| Formula | Symmetry | System | Method | Remark | Result |
|---|---|---|---|---|---|
| cubic CoSi | P213 | randomly located carbon interstitial defects (C_i), 12.0 defects per 100 lattice sites, initialized ferromagnetically | GGA-PBEsol | the interstitials may not be on their most stable site; the lattice partly rebuilt itself on relaxing; a cell changed shape, which a film might not allow; not fully relaxed | rough proportion of the projected density of states (PDOS) at the Fermi energy due to cobalt 89 %; rough proportion of the projected density of states (PDOS) at the Fermi energy due to silicon 7 %; rough proportion of the projected density of states (PDOS) at the Fermi energy due to carbon 4 % |
| a-Co35Ti65 | - | melt-quenched, ferromagnetic initial moments | GGA-PBEsol | a learned potential made the glass | approx. PDOS_Co(EF)/ΣPDOS(EF) 32 %; approx. PDOS_Ti(EF)/ΣPDOS(EF) 68 % |
| cubic Al | Fm-3m | random distribution of Mo on the Al sublattice, 2.9 for every 100 atomic sites of the perfect crystal | r²SCAN on PBEsol geometries | - | rough proportion of the projected density of states (PDOS) at the Fermi energy due to aluminum 72 %; rough proportion of the projected density of states (PDOS) at the Fermi energy due to molybdenum 28 % |